Simulation summary

* SnGeO4 in Cmmm, As substituting for O (next to 2 Ge and 1 Sn), 1 in 16: DFT-LDA (remark: doubtful: the moment doesn't fit the electron count, so bands are partly filled on this k-mesh) total magnetization of the cell 0.855 μ_B, maximum site-projected spin moment 0.348 μ_B
* moganite (SiO2) in C2/c, Yb substituting for Si (site 2 of 2), 1 in 12: GAM total magnetization of the cell 2.001 μ_B, maximum site-projected spin moment 0.732 μ_B
* GaAl3N4 in P-4m2, neutral Al vacancy (site 2 of 2), 32-atom cell: TM total magnetization of the cell 0.999 μ_B, maximum site-projected spin moment 0.325 μ_B
* Na3Sr3P2Sb in P31m, C substituting for P, 1 in 6: HSEsol total magnetization of the cell 1 μ_B, maximum site-projected spin moment 0.380 μ_B
* CaZnAsH in R-3m, #166, point defect v_H⁰, 56-atom simulation cell: r2SCAN+D3(BJ) total magnetization of the cell 1 μ_B, maximum site-projected spin moment 0.115 μ_B
* Ba₃VO₅ in I4/mcm, #140, point defect Baᵢ⁰, 36-atom simulation cell: PBE0 total magnetization of the cell 6 μ_B, maximum site-projected spin moment 1.731 μ_B
* SrNi₄O₈ in R-3m, #166, point defect Mg_Ni (site 1 of 2), dopant: Mg, 25%: HSE06 hybrid DFT total magnetization of the cell 0.000 μ_B, maximum site-projected spin moment 0.000 μ_B
* hexagonal WO3 in P6/mmm, Mn substituting for W, 1 in 6: r2SCAN meta-GGA (remark: doubtful) total magnetization of the cell 1 μ_B
* calcite-type iron borate, point defect Sn_Fe, on 1 of 8 sublattice sites: r2SCAN meta-GGA total magnetization of the cell 4 μ_B, maximum site-projected spin moment 4.122 μ_B
* Mg3CdSn2O8 in Imm2, neutral Cd-on-Sn antisite, 28-atom cell: PBEsol+SOC (remark: doubtful: the moment doesn't fit the electron count, so bands are partly filled on this k-mesh) total magnetization of the cell 1.781 μ_B, maximum site-projected spin moment 0.255 μ_B, largest absolute orbital contribution to an atom's magnetic moment 0.021 μ_B
* CuSiO3 in Pmma, C substituting for O (2-fold site), 1 in 24: GGA-PBEsol (remark: not the ground state) total magnetization of the cell 10 μ_B, maximum site-projected spin moment 1.130 μ_B
* KNa₂ScBr₆ in R3, #146, point defect v_Na⁰ (site 2 of 2), 40-atom simulation cell: GGA-PBEsol total magnetization of the cell 1 μ_B, maximum site-projected spin moment 0.096 μ_B
* Rb₂RhF₆ in P-3m1, #164, point defect Ba_Rb, on 1 of 6 sublattice sites: vdW-DF-C09 total magnetization of the cell 2 μ_B, maximum site-projected spin moment 0.447 μ_B
* Sn₂GeSi₃N₈ in R3m, #160, point defect v_Sn⁰ (4-fold site), 28-atom simulation cell: DFT-LDA total magnetization of the cell 2.005 μ_B, maximum site-projected spin moment 0.738 μ_B
* wurtz-stannite Cu₂HgSiSe₄, point defect W_Hg, on 1 of 4 sublattice sites: r2SCAN+D3(BJ) total magnetization of the cell 1.935 μ_B, maximum site-projected spin moment 1.050 μ_B
* K₂H₂MnOF₅ in P2₁/m, #11, point defect S_O, on 1 of 4 sublattice sites: vdW-DF2 (remark: not the ground state) total magnetization of the cell 16 μ_B, maximum site-projected spin moment 3.636 μ_B
* CsKSiH₆ in F-43m, #216, point defect Kᵢ⁰, 72-atom simulation cell: r2SCAN meta-GGA (remark: doubtful: the moment doesn't fit the electron count, so bands are partly filled on this k-mesh) total magnetization of the cell 0.750 μ_B, maximum site-projected spin moment 0.008 μ_B
* alpha-P3N5 in C2/c, Sn substituting for P (site 1 of 2), 1 in 12: r2SCAN meta-GGA total magnetization of the cell 1 μ_B, maximum site-projected spin moment 0.197 μ_B
* InAl₅As₆ in R3, #146, point defect v_As⁰ (site 1 of 4), 24-atom simulation cell: r2SCAN meta-GGA (remark: doubtful) total magnetization of the cell 1.001 μ_B
* Be₃Zn₃SeTe₅ in P3m1, #156, point defect I_Te (site 5 of 5), on 1 of 15 sublattice sites: BEEF-vdW (remark: doubtful) total magnetization of the cell 0.232 μ_B, maximum site-projected spin moment 0.024 μ_B
* InGa3Al3P7 in R3m, neutral P vacancy (site 3 of 7), 42-atom cell: DFT-LDA (remark: doubtful) total magnetization of the cell 0.375 μ_B, maximum site-projected spin moment 0.097 μ_B
* TlAlMo₂O₈ (thallium aluminum molybdate) in P-3m1, #164, point defect v_Mo⁰, 36-atom simulation cell: PBEsol+SOC total magnetization of the cell 0.004 μ_B, maximum site-projected spin moment 0.005 μ_B
* Ni₂GeO₄ (nickel germanate) in Fd-3m, #227, point defect Au_Ni, on 1 of 8 sublattice sites: r2SCAN+rVV10 (remark: doubtful: the moment doesn't fit the electron count, so bands are partly filled on this k-mesh) total magnetization of the cell 14.88 μ_B, maximum site-projected spin moment 1.683 μ_B
* B₄N₃P in Amm2, #38, point defect v_B⁰ (next to 2 N), 64-atom simulation cell: GGA-PBEsol (remark: doubtful) total magnetization of the cell 0.131 μ_B, maximum site-projected spin moment 0.007 μ_B